Calculated properties

BLYP run on HfPdSb (P-62m), +1% biaxial strain in the (0001) plane finished: density of states N(E) averaged over approximately E_F ± 0.2 eV = 0.766 states/eV per atom
PBEsol run on intermetallic Ir2Co2PtAl5 (C2/m) finished: density of states N(E) averaged over approximately E_F ± 0.2 eV = 0.324 states/eV per atom
PBEsol run on CuAgPS4 (I-4) finished: density of states N(E) averaged over approximately E_F ± 0.2 eV = 0.661 states/eV per atom
PBEsol run on yttrium iron carbide (Y2FeC2) (C2/m), -1.5% biaxial strain in the (001) plane finished: density of states N(E) averaged over approximately E_F ± 0.2 eV = 0.599 states/eV per atom, spin polarization near the Fermi level = 10.83 %, maximum atom-resolved spin moment = 0.589 μ_B, strain energy E_s = 6.016 meV atom⁻¹, average in-plane stress (tensile positive) = -4.154 GPa